Computed values

Fe3Pd2Pt in Cmmm by PBEsol with spin-orbit coupling, self-consistent -> MCA constant K calculated self-consistently with PBEsol 3.15 MJ/m³, E_MCA per magnetic atom (self-consistent PBEsol+SOC) 0.541 meV